| formula | system | theory | remark | gallium-71 quadrupolar coupling C_Q [MHz] |
|---|---|---|---|---|
| a-InGaO (In:Ga = 1:5) | Ga atom (bonded to 4 O at 1.82 to 1.89 Å) (the 2nd highest in coupling of 4 such), defect-free, quenched sample 4 | LAK on r2SCAN geometries | such values missed their lab check; a learned potential made the glass | 13.9 |